1. Heusler ZrNi2In (Fm-3m): vdW-DF-cx density of states within about 0.4 eV of the Fermi level 0.749 states/eV per atom
2. ZrSiP2 (P1, #1), tellurium dopant on a phosphorus site (next to 1 Si), substitution level 1/14: r2SCAN+SOC density of states within about 0.4 eV of the Fermi level 0.216 states/eV per atom
3. MgZrNi2 intermetallic, (010) surface slab, about 10 Å thick, orientation given in the ordered crystal's axes, with zinc in place of the outermost magnesium: DFT-LDA work function 4.05 eV
4. Pd5AuIn3 intermetallic (P63/mcm, #193): r²SCAN lattice constant a 7.914 Å, lattice constant c 5.642 Å